Computed values

Formula; Symmetry; System; Functional; Remark; E_f [eV]
trigonal VNb₄TaC₃; P3m1, #156; neutral tantalum self-interstitial, 36-atom cell, chemical potentials of the pure elements; TM; doubtful: it includes the strain energy of another functional's geometry; 7.39